Crystal & Case & Theory & Remark & Closest approach of the molecule's Al to any surface O atom [angstrom] & net Bader charge of the adsorbed molecule [e] \\
\hline
methylated a-SiO$_{2}$ representing SiOCH, with surface densities of 2.8 nm⁻² for Si-CH$_{3}$ and 1.4 nm⁻² for OH & hydridodimethylaluminium adsorbed, simulation cell cross-section 1.45 nm² & r²SCAN+rVV10 & one patch of a glass that a learned potential made; the slab may have a lower form & 2.02 & 0.06 \\